First-principles data

SevenNet-l3i5 (machine-learned potential) predicts that BaZrAs2O8 (P-3m1, No. 164) has a V/N of 17 Å³ per atom.
r2SCAN gives TiW3CN3 (Amm2, No. 38) a V/N of 10 Å³ per atom.
PET-OMAD-S (machine-learned potential) gives RuAl2 (I4/mmm, No. 139) ([001] axis strained uniaxially by +1.5%) a V/N of 14 Å³ per atom.
GFN1-xTB (tight binding) gives SnGe7C2 (I-4m2, No. 119) ((100) in-plane biaxial strain of -1%) a V/N of 20 Å³ per atom.
r2SCAN predicts that HfPbO4 (Cmmm) has a V/N of 13 Å³ per atom.
SCAN+rVV10 predicts that Mg3PBr3 (Pm-3m, No. 221) has a V/N of 22 Å³ per atom.
LDA predicts that TlCdBiCl6 (P312, No. 149) has a V/N of 29 Å³ per atom.
LDA gives GaScAl2N4 (Cm, No. 8) a V/N of 9 Å³ per atom.